DFT results

| crystal | system | functional | remark | result |
|---|---|---|---|---|
| hydroxylated α-cristobalite SiO2(101) (single silanols, 4.9 OH/nm²) | band of the bend of OH bonded to Si (mixed with the Si-O stretch of OH bonded to Si; the higher in wavenumber of 2 such; 2 modes per cell) at the reacting site after the step Zn-O-H* + HfCl4 → Zn-O-HfCl3* + HCl (earlier: ZnMe2 binds at O-H and loses Me as CH4, then H2O replaces the grafted group's Me with OH, releasing CH4), A_cell = 1.6 nm² | rev-vdW-DF2 | not checked against measurements; the product may have lower forms | infrared intensity (per cell, field normal to the surface) 15 km/mol |
| amorphous InGaZnO4 with 6.9 OH/nm² | band of the bend of OH bonded to two Zn (mixed with the bend of OH bonded to Ga and In; the lower in wavenumber of 2 such; one mode per cell) at the reacting site before the step O-H* + O-SiH2(NEt2)* → (O)2SiH2* + HNEt2 (earlier: SiH2(NEt2)2 binds at O-H and loses NEt2 as HNEt2), A_cell = 1.2 nm² | PBEsol | not checked against measurements; one small patch, and a learned potential made the glass; rough, from few k-points | infrared intensity (per cell, summed over both in-plane directions) 91 km/mol |
| (2×1)-reconstructed Si(100) surface with each dimer capped by one OH and one H and all OH on the same side of the row | band of the rock of CH3 bonded to N (mixed with the rock of CH3 bonded to C; the lower in wavenumber of 2 such; 4 modes per cell) at the reacting site after the step O-H* + Hf(NEtMe)4 → O-Hf(NEtMe)3* + HNEtMe, A_cell = 1.2 nm² | r2SCAN+rVV10 | not checked against measurements; the product may have lower forms | infrared intensity (per cell, field normal to the surface) 2.6 km/mol |
| clean InAs(110) slab | band of the antisymmetric Mo-O stretch of O bonded to In and Mo (one mode per cell) at the reacting site after the step MoO2Cl2 → MoO2Cl* + Cl*, A_cell = 1.6 nm² | PBEsol | not checked against measurements; the product may have lower forms; rough, from few k-points | infrared intensity (per cell, summed over both in-plane directions) 400 km/mol |
| amorphous HfO2 with 6.7 OH per nm² | band of the symmetric Hf-O stretch of OH bonded to two Hf (mixed with the Hf-O stretch of OH bonded to Hf; one mode per cell), 1.2 nm² cell | PBEsol | not checked against measurements; one small patch, and a learned potential made the glass; less sure, as it couples to atoms that were held; rough, from few k-points | infrared intensity (per cell, summed over both in-plane directions) 51 km/mol |
| hydroxylated α-Al2O3(0001), with 15.3 bridging OH per nm² | band of the O-H stretch of hydrogen-bonded OH bonded to two Al (one mode per cell) at the reacting site after the step O-H* + SiH3(NSi2H6) → O-SiH3* + disilazane, 1.4 nm² cell | rev-vdW-DF2 | not checked against measurements; the product may have lower forms | infrared intensity (per cell, field normal to the surface) 50 km/mol |
| NH2/NH-terminated β-Si3N4(0001) (6.0 NH2 nm⁻², 6.0 NH nm⁻²) | band of the rock of CH3 bonded to N (mixed with the antisymmetric N-C stretch of CH3 bonded to N; the 3rd highest in wavenumber of 3 such; 4 modes per cell) at the reacting site after the step N-H* + HfCp(NMe2)3 → N-Hf(C5H5)(NMe2)2* + HNMe2, A_cell = 1.5 nm² | PBEsol | not checked against measurements; the product may have lower forms; rough, from few k-points | infrared intensity (per cell, summed over both in-plane directions) 7.3 km/mol |